compound & space group & case & functional & result \\
\hline
C1 Mo1 N1 Nb1 & P3m1, No. 156 & - & GGA-PBEsol & density of electronic states g(E) within roughly 0.2 eV on either side of the Fermi level 0.190 states/eV per atom; average electron speed at the Fermi level 3.589 10⁵ m/s \\
Al1 B1 N2 & Cm, No. 8 & under uniaxial strain of +4.5% in the [010] direction & RPBE & calculated minimum direct band gap 3.244 eV \\
Hf1 O8 Sn3 & C2/m, No. 12 & constrained to the HfTi₃O₈ lattice & GGA-PBE & nearest-neighbor distance averaged over all atoms 2.016 Å; mean distance between the tin site and the 6 closest atoms 2.019 Å \\
Al1 Ga1 S1 Se1 & P3m1, No. 156 & - & r2SCAN+D3(BJ) & cell volume per atom 23.2 Å3/atom \\